DFT results

- WO₃ (P4̄2₁m, no. 113), at p = 8 GPa: GGA-PBEsol enthalpy relative to the P4/ncc phase 30.72 meV/atom